Computed values

GGA-PBEsol gives tetragonal Ba2 Cu1 Sr2 (space group P4/mmm) a phonon-limited resistivity at 300 K of 59 μΩ cm. SCAN+rVV10 predicts that trigonal Ba1 Ga2 Lu1 Pd2 (space group P3̄m1) has an energy of formation of -0.9 eV/atom.